Calculated properties

Task: estimate the PBEsol result for the (110) surface of Sc8AgGa2 (space group C2/m) (4.4 Å film).
Answer: work function Φ 3.16 eV

Task: estimate the r2SCAN result for the Hf$_2$CuGe(010) surface (space group P2$_1$/m, monoclinic) (film thickness 5.6 Å).
Answer: work function Φ 3.86 eV

Q: What does r2SCAN give for a thin film exposing the (100) face of Ta$_8$Pd (≈10 Å thick, Ta → Ti substitution at the outermost Ta sites) (remark: doubtful)?
A: The work function Φ is 3.36 eV.

Q: What does r2SCAN give for the FePdP(100) surface (space group P4/nmm, tetragonal) (film thickness 9.0 Å)?
A: The work function Φ is 4.89 eV.

Task: estimate the BEEF-vdW result for a (100) film of BaAu4As2 (about 12 Å thick (on the ordered crystal's own axes), with Ag for the outermost Au).
Answer: work function Φ 3.56 eV

Q: What does r2SCAN give for the Y$_2$AuZn(110) surface (space group Fm-3m, cubic) (film thickness 10.0 Å)?
A: The work function Φ is 3.52 eV.

Q: What does r²SCAN+rVV10 give for the La$_6$RhCo$_2$(10-10) surface (space group P-31m, trigonal) (film thickness 12.1 Å)?
A: The work function Φ is 2.83 eV.

Q: What does optPBE-vdW give for the TaW$_2$(001) surface (space group C2/m, monoclinic) (film thickness 12.1 Å)?
A: The work function Φ is 3.99 eV.

Q: What does HSE06 give for the (110) surface of CaAuZn3 (space group Cmcm) (20.5 Å film)?
A: The work function Φ is 3.70 eV.

Task: estimate the r²SCAN+rVV10 result for the (110) surface of Y5Ru4Ni (space group P4/mmm) (9.5 Å film).
Answer: work function Φ 3.66 eV

Q: What does PBEsol give for the PtNi$_2$Ag$_3$O$_6$(010) surface (space group C2/m, monoclinic) (film thickness 9.0 Å)?
A: The work function Φ is 4.94 eV.

Q: What does HISS give for a thin film exposing the (101) face of PdAuAl$_4$ (around 14 Å thick, {111} surface in the parent cubic setting, substitutional In on the outermost Al sites)?
A: The work function Φ is 3.93 eV.

Task: estimate the BEEF-vdW result for the Nb$_6$Mn$_7$(10-11) surface (space group R-3m, rhombohedral) (film thickness 8.2 Å).
Answer: work function Φ 4.22 eV

Task: estimate the r2SCAN result for the TiWNi$_2$Si$_2$(010) surface (space group P2$_1$/m, monoclinic) (film thickness 7.2 Å).
Answer: work function Φ 4.66 eV

Q: What does r²SCAN+D3(BJ) give for the Ti$_6$ZnAs$_2$(10-10) surface (space group P-62m, hexagonal) (film thickness 5.9 Å)?
A: The work function Φ is 3.96 eV.

Task: estimate the HSE06 result for the ZrNb$_4$Mn$_5$(110) surface (space group P4/mmm, tetragonal) (film thickness 4.3 Å) (remark: doubtful).
Answer: work function Φ 4.15 eV

Q: What does r2SCAN give for the TiRuP(10-10) surface (space group P-62m, hexagonal) (film thickness 16.1 Å)?
A: The work function Φ is 3.88 eV.

Task: estimate the PBEsol result for the LaZnRhGe$_2$(100) surface (space group I-4m2, tetragonal) (film thickness 4.2 Å).
Answer: work function Φ 3.75 eV

Task: estimate the PBEsol result for the SrCaAuAg(110) surface (space group F-43m, cubic) (film thickness 10.5 Å).
Answer: work function Φ 2.59 eV

Q: What does r2SCAN give for the Pt$_5$Pd(110) surface (space group P4/mmm, tetragonal) (film thickness 5.9 Å)?
A: The work function Φ is 5.61 eV.

Task: estimate the r2SCAN result for the CoPt$_3$Ni$_2$(010) surface (space group Cmmm, orthorhombic) (film thickness 17.0 Å).
Answer: work function Φ 5.21 eV

Task: estimate the PBEsol result for a thin film exposing the (110) face of TiFe$_2$Rh (≈8 Å thick, Fe → Os substitution at the outermost Fe sites).
Answer: work function Φ 4.55 eV

Q: What does PBEsol give for a thin film exposing the (001) face of CoNi$_2$Al$_2$ (about 7 Å thick, orientation given in the ordered crystal's axes, with copper in place of the outermost nickel)?
A: The work function Φ is 4.65 eV.

Task: estimate the r2SCAN result for the (11-20) surface of PtPd2Au (space group C2/m) (6.9 Å film).
Answer: work function Φ 4.87 eV

Q: What does PBEsol give for the Nb$_3$MoAl$_2$C$_2$(11-20) surface (space group P3m1, trigonal) (film thickness 7.7 Å)?
A: The work function Φ is 3.73 eV.

Task: estimate the HSE12s result for the (110) surface of Ti4Ru5Ga (space group P4/mmm) (6.5 Å film).
Answer: work function Φ 4.55 eV

Q: What does r²SCAN+D3(BJ)-ATM give for the InTeS$_2$(11-20) surface (space group R-3m, rhombohedral) (film thickness 5.7 Å)?
A: The work function Φ is 4.40 eV.

Q: What does HSE12s give for a (001) film of Fe2Pd6Ag (about 8 Å thick (on the ordered crystal's own axes), with Ni for the outermost Fe)?
A: The work function Φ is 4.42 eV.

Task: estimate the HSE06 result for the CoCu$_3$(11-20) surface (space group P-6m2, hexagonal) (film thickness 3.7 Å) (remark: doubtful: the cells may be in different spin or electronic states, so their differences needn't come from the stated change).
Answer: work function Φ 4.16 eV

Task: estimate the LDA result for a sheet of GeBiSbTe4 (space group Pm) (2 layers) (remark: doubtful).
Answer: work function Φ 5.36 eV

Task: estimate the r2SCAN result for the SrCuGa$_2$Al(100) surface (space group I-4m2, tetragonal) (film thickness 4.2 Å).
Answer: work function Φ 3.29 eV

Q: What does rMS-RPBEl give for Te replacing I (next to 1 Bi, 4 I, 4 O and 4 Y) in a sheet of YBiO$_2$I$_2$ (sublattice concentration 1/8) (remark: doubtful)?
A: The work function Φ is 6.06 eV.